Calculated properties

- ordered Rb0.5Li0.5NH2SO3 (space group P-1): r2SCAN meta-GGA enthalpy of formation -1.24 eV per atom
- B1 Mg1 Ni4 (space group P6/mmm): r2SCAN meta-GGA plasma frequency 3.88 eV, Fermi-surface rms average of vF 3.37 ×10⁵ m/s, ρλ 12.0 ×10⁻¹⁶ Ω m², ωp,min 3.54 eV, maximum plasma frequency 4.04 eV, ρλ along the most favorable axis 10.7 ×10⁻¹⁶ Ω m²
- Cu2 Ga2 Ni2 Pt1 (space group C2/m): r2SCAN meta-GGA Ga 4s electron count per atom (filled states) 1.2, barycentre of the filled part of the Ga 4s band referenced to the Fermi energy -7.43 eV, Ga 4p electron count per atom (filled states) 2.5, barycentre of the filled part of the Ga 4p band referenced to the Fermi energy -4.29 eV
- La1 Pd1 Si3 (space group P2/m): r2SCAN meta-GGA orbital-resolved DOS at EF for La 5d (eV⁻¹ per La atom) 0.42, orbital-resolved DOS at EF for La 4f (eV⁻¹ per La atom) 0.062, orbital-resolved DOS at EF for Pd 4d (eV⁻¹ per Pd atom) 0.12, orbital-resolved DOS at EF for Si 3p (eV⁻¹ per Si atom) 0.20
- Co2RuGa3 (space group P4/mmm): r2SCAN meta-GGA elastic stiffness constant C11 279 GPa, elastic stiffness constant C12 117 GPa, elastic stiffness constant C13 134 GPa, elastic stiffness constant C33 307 GPa, elastic stiffness constant C44 114 GPa, elastic stiffness constant C66 121 GPa
- Ga1 In1 Te4 Zn1 (space group I-4): r2SCAN+rVV10 electron density-of-states effective mass 0.74 m0, effective density of states in the conduction band at 300 K 1.6e+19 cm^-3, spacing of the two lowest CBs 0.07 eV, hole effective mass 0.48 m0, density of states effective mass of holes 1.3 m0, NV (300 K) 3.7e+19 cm^-3
- Ge2 Ni8 Si1 (space group C2/m): r2SCAN meta-GGA Re(ε) at 633 nm -5.9, Im(ε) at 633 nm 15
- Pt1 Sc1 Zn11 (space group C2/m): r2SCAN meta-GGA cell volume per atom 14.9 A^3/atom
- Co1 O5 Pa1 Sr1 (space group C2/c): r2SCAN+U shifted to the HSE06 gap n (λ = 589 nm, E at 30° to c) 2.00, n (E ∥ b, λ = 589 nm) 2.08, index of refraction at 52° to the a-axis for a wavelength of 589 nm 2.09
- Br5 Fr2 Pd1 (space group P4/mmm): r2SCAN+rVV10 electron effective mass m* 0.13 m0
- Cd1 Cl4 Cs1 Rb1 (space group I4mm): r2SCAN+rVV10 Cs 5p electron count per atom (filled states) 6.0, mean energy of the filled cesium 5p states measured from the valence band edge -5.98 eV, Rb 4p electron count per atom (filled states) 6.0, mean energy of the filled rubidium 4p states measured from the valence band edge -8.76 eV, Cd 4d electron count per atom (filled states) 10, mean energy of the filled cadmium 4d states measured from the valence band edge -6.52 eV
- Ag2 Ga1 Mg2 (space group C2/m): r2SCAN meta-GGA B0 70 GPa
- Au1 Ca3 Pt2 (space group P4/mmm): r2SCAN meta-GGA bare intraband plasma frequency ħω_p 5.23 eV, minimum unscreened plasma energy over polarizations 5.02 eV, lowest plasmon energy ħω_pl 10.87 eV, quasi-static Q_LSPR (−ε1/ε2) at 633 nm 1.2, solar absorptivity of the opaque material 34 %, visible transmittance T_vis at a film thickness of 10 nm 36 %
- Au1 Zn1 Zr1 (space group P6_3/mmc): r2SCAN meta-GGA distance between the nearest gold and zinc atoms 2.64 Å, smallest zirconium–zirconium separation d_min 2.91 Å
- Cs3 Er1 Te6 Y2 (space group C2/m): r2SCAN+rVV10 shifted to the HSE06 gap (remark: 4f levels left out) calculated offset of the absorption onset above the band gap 0.93 eV, direct absorption edge (α = 10 μm⁻¹) 2.95 eV, direct absorption coefficient at 589 nm 0.00 per μm, photovoltaic efficiency limit of a 0.5 μm film from direct optical transitions 4.1 %
- ordered Cs0.5Na0.5NO3 (space group C2/c): r2SCAN meta-GGA energy separation ΔE to the next valence band 0.00 eV